DFT results

the learned potential PET-MAD (on structures that it relaxed and DFT didn't) run on Cs2Li3GaO4 (Ibam), ion: Li, by: vacancy finished: MLIP energy barrier for lithium migration via the vacancy mechanism = 0.35 eV, Li vacancy migration barrier for 3D diffusion (machine-learning potential) = 2.89 eV